Calculated properties

1. 2H-aluminum nitride, B(i) center: r2SCAN with HSE06 band edges (remark: a lower state may be missing; an unsure finite-size correction; the host's gap may be too narrow) ε(+3/+2) − Ev 2.22 eV, Ec − ε(+3/+2) 3.38 eV
2. wurtzite GaN [P63mc], Ta on Ga's site, in its lowest form at each charge: r²SCAN (remark: not checked against measurements) relaxation volume in charge state +2 with the Fermi level at the valence band maximum 7.1 Å³, relaxation volume of the defect with charge +2, electron chemical potential at the CBM 18.5 Å³, strain derivative of the defect formation energy, dE_f/dε, for biaxial tension in the (001) plane, q = +2, EF at the VBM -220 meV/%, strain derivative of the defect formation energy under uniaxial tension along [100], charge state +2, Fermi level at the VBM -74 meV/%
3. adlayer of Cp on Al-terminated θ-CuAl2(001), 1.83 nm² cell: rev-vdW-DF2 work function for an areal density of 0.5 adsorbates per nm² 3.94 eV, mean atoms-in-molecules (Bader) net charge per adsorbate at 0.5 per square nanometre -0.70 e, work function for an areal density of 1.1 adsorbates per nm² 4.09 eV, mean atoms-in-molecules (Bader) net charge per adsorbate at 1.1 per square nanometre -1.79 e, work function for an areal density of 1.6 adsorbates per nm² 4.05 eV, mean atoms-in-molecules (Bader) net charge per adsorbate at 1.6 per square nanometre -1.46 e
4. the gas-phase dissociation Sc(OH)2 → Sc(OH) + OH: CCSD(T)//ωB97X-D3(BJ) (remark: not checked against measurements) bond cleavage energy at 0 K 5.14 eV
5. single Mo atom on Se-deficient freestanding monolayer 1T-PtSe2, one Se atom removed from the top surface: r2SCAN+rVV10 (remark: not checked against measurements; from below, a trap on the path costs more to leave; assumes that the spin changes freely) through-sheet diffusion barrier from above, starting at the landing site 2.75 eV, activation energy for passing through the sheet from below, starting from the landing site 0.22 eV
6. 4% biaxially tensile-strained free-standing ML 2H-WS2 containing one Cl_S defect: HSE lowest-energy charge state for a mid-gap Fermi level 1 e, most positive stable charge state 1 e, stable charge state, min. 0.00 e
7. amorphous SiO2 with 4.1 OH per nm², reaction O-H* + Ru(PhEt)(Et-chd) → O-Ru(PhEt)(Et-chd·H)* (Ru(PhEt)(Et-chd) = (1-ethyl-1,4-cyclohexadiene)(ethylbenzene)ruthenium) at a full inhibitor layer of (dimethylamino)trimethylsilane (bound by SiMe3(NMe2) + H* → SiC3H9* + C2H7N; 2.8 per nm²), less one molecule per cell,, 1.45 nm² cell, gas at 10 Pa: transition-state theory on r2SCAN+rVV10 (remark: not checked against measurements; an unconfirmed saddle; one patch of a glass that a learned potential made; the slab has a lower form; with estimated vibrations) kB T² d ln k/dT for the reaction from the adsorbed state at 250 °C 1.05 eV, log10 of the prefactor of the reaction from the adsorbed state in s⁻¹ at 250 °C 13.0, log10[k(250 °C)/s⁻¹] for the adsorbed precursor state reacting 2.9, log10 kr (reverse reaction, kr in s⁻¹) at 250 °C 10.8, log10 of the one-way (forward) rate per site in s⁻¹ at 250 °C, with no reverse reaction -4.9
8. amorphous Al2O3 with 7.2 OH/nm², MoO2Cl2 adsorbed on a full inhibitor layer of tris(dimethylamino)(methyl)silane (bound by SiMe(NMe2)3 + H* → SiC5H15N2* + C2H7N; 1.8 per nm²), less one molecule per cell,, 1.11 nm² cell: r2SCAN+rVV10 (remark: not checked against measurements; one patch of a glass that a learned potential made; the slab has a lower form) adsorption energy of the intact molecule, negative when bound -1.53 eV
9. SiHI* decomposition to SiI* + H* on the Si termination of C49-TiSi2(021) in the a < c < b cell setting: harmonic transition-state theory on r2SCAN+rVV10//rev-vdW-DF2 (remark: the same calculation in rev-vdW-DF2 missed its lab check on barriers) log10(k1/s⁻¹), forward step, T = 200 °C 9.9, log10(k1/s⁻¹), forward step, T = 300 °C 10.5, log10(k1/s⁻¹), forward step, T = 400 °C 10.9, log10 of the reverse rate constant in s⁻¹ at 300 °C, per site at unit coverages 5.8
10. Al adatom on a freestanding 2H-MoSe2 monolayer: HSE lowest-energy charge state for a mid-gap Fermi level 1 e, most positive stable charge state 1 e, stable charge state, min. 0.00 e
11. glassy Ga2O3, Ga atom (neighbours O at 1.84, 1.86 and 1.91 Å; nearest metal Ga at 3.00 Å; 1.6 Å from the defect) with the most spin in its sphere at an O vacancy (charge +1; the missing O was bonded to 3 Ga; nearest metals Ga at 1.6 Å, Ga at 1.9 Å, Ga at 2.3 Å, Ga at 3.0 Å and Ga at 3.7 Å): r²SCAN (remark: not checked against measurements; a learned potential made the glass; this method's Ga and In couplings were 30 to 70% too small in two measured radicals; the isotropic part lacks core polarization; this form is never the stable one in HSE06) isotropic hyperfine coupling a_iso of gallium-69 2047 MHz, ⁶⁹Ga hyperfine tensor principal component with the smallest absolute value 1967 MHz, intermediate-magnitude principal component of the gallium-69 hyperfine interaction 1970 MHz, largest-magnitude principal component of the gallium-69 hyperfine interaction 2202 MHz
12. formation of the Mo(O)H⁺/O⁻ ion pair in electron collisions with free MoO2H molecules: ωB97M-V//ωB97X-D3(BJ) (remark: not checked against measurements) thermochemical reaction threshold ΔE(0 K) 12.68 eV
13. formation of [Ga(N2H5)(OH)(H2O)4]³⁺ from [Ga(H2O)6]³⁺ and N2H4 in water with loss of H2O, ligand, in any protonation state: hydrazine: r2SCAN-D4/SMD//B3LYP-D4 with 12 explicit outer waters (remark: the same calculation in ωB97M-V/SMD missed its lab check; the method's mean absolute error on like measurements is 1.9 log units) common logarithm of the equilibrium binding constant at 25 °C 0.9
14. hydroxylated cubic bixbyite Y2O3(111) (3.1 bridging OH/nm²), C atom (in C6H6N; bonded to H and 2 C; C-C 1.39 to 1.40 Å) of the adsorbed product of the step OH* + aniline → NHPh* + H2O, coverage 0.52 per nm²: PBEsol ΔSCF on r2SCAN+rVV10 geometries (remark: not checked against measurements; the product may have lower forms) core-level C 1s binding-energy shift (relative to C bonded to H and 2 C in gaseous aniline, 1.39 and 1.40 Å from its heavy neighbours) -1.53 eV
15. an isolated pair of neutral Ne and Ge atoms, lowest electronic state found, relative to the separate atoms: scalar-relativistic CCSD(T) (remark: not checked against measurements; less sure, as one determinant describes the pair poorly) interaction energy at a separation of 0.7 Å 230.0 eV
16. appearance of Br⁺ from gaseous SiF2Br2 under electron impact (co-products: SiF2Br + 2 e⁻): CCSD(T)//ωB97X-D3(BJ) (remark: not checked against measurements) thermochemical reaction threshold ΔE(0 K) 15.76 eV
17. hydroxylated monoclinic HfO2(-111), with 2.3 terminal OH and 2.3 bridging OH per nm², band of the O-H stretch of hydrogen-bonded OH bonded to two Hf (2 modes per cell) at the reacting site before the step O-H* + SiMe3(NMe2) → O-SiMe3* + HNMe2, 1.3 nm² cell: rev-vdW-DF2 (remark: such values missed their lab check in r2SCAN+rVV10) intensity-weighted mean harmonic frequency 2947 cm-1
18. isolated neutral Te–Pt atom pair, lowest electronic state found, relative to the separate atoms: scalar-relativistic Hartree-Fock (remark: not checked against measurements) interaction energy at a separation of 0.9 Å 523.8 eV, interaction energy at a separation of 1 Å 333.0 eV, interaction energy at a separation of 1.1 Å 214.8 eV
19. gaseous WCl5(SH), name: pentachloro(sulfanyl)tungsten: PBE0-D3(BJ)//ωB97X-D3(BJ) (remark: not checked against measurements) VIE 9.85 eV, adiabatic ionization energy (AIE) 9.03 eV, vertical electron affinity 3.67 eV, adiabatic electron affinity 3.97 eV, anion vertical detachment energy 4.15 eV
20. interstitial H in a non-crystalline In-Ga-Zn mixed oxide (In:Ga:Zn = 10:1:1 by moles of metal), 177-atom sample no. 5: r²SCAN (remark: a learned potential made the glass; not checked against measurements; the RPA puts such levels lower in energy) charge transition level ε(+1/-1) below the CBM using the lowest-energy site of each charge state (-1 state restricted to the hydride) -1.44 eV, E_CBM − ε(+1/-1), each charge state in its own ground-state site -1.10 eV
21. glassy InGaZnO4, O atom (bonded to 1 In, 1 Ga and 1 Zn; 2.79 Å from the defect) at an O vacancy holding two H (charge +2; as one H on metal and a hydroxyl; the missing O was bonded to 3 In and 1 Zn; nearest metals Zn at 1.7 Å, In at 2.2 Å, In at 2.3 Å, In at 2.5 Å and Zn at 3.0 Å): r²SCAN (remark: not checked against measurements; a learned potential made the glass; without the cell's charged background, about 0.2 eV higher per unit of positive charge; with the core hole its sign may differ) O 1s binding energy shift in the initial-state approximation, relative to the O mean in the pristine film -0.02 eV, change in the atom's initial-state O 1s binding energy on introducing the defect 0.03 eV
22. freestanding Hf0.5Zr0.5O2 membrane with (100) faces and 3 cation layers, derived from the antipolar orthorhombic Pbca polymorph, indexed on a 10.0 × 5.2 × 5.1 Å cell, Hf and Zr in alternate planes, bare: r2SCAN on r2SCAN+rVV10 geometries (remark: not checked against measurements) E(parent bulk) − E(monoclinic P21/c bulk) 40.9 meV per cation
23. a free-standing (101) film of 6 cation layers cut from anatase (I41/amd) TiO2, 2×1 cell, bare: one-shot HSE06 on r2SCAN+rVV10 orbitals and geometries (remark: not checked against measurements; one-shot gaps come out too wide in this compound; the k-mesh can miss a band edge) electron affinity χ (two-surface average) 4.29 eV, calculated energy gap (counting any surface states) 4.11 eV
24. solid MgO [Fm-3m], etch reaction MgO(s) + 2 HCl(g) + NH3(g) → MgCl2(NH3)(g) + H2O(g): ωB97M-V//r2SCAN+rVV10 (remark: only r2SCAN+rVV10 has a lab check's verdict) overall reaction energy per atom removed 0.20 eV